DFT results

InGa6P7 in I-4m2, No. 119 by DFT-PBEsol → electron effective mass 0.28 m_e
Cu4Zr2Se3S3 in Cm, No. 8 by DFT-r2SCAN → electron effective mass 0.67 m_e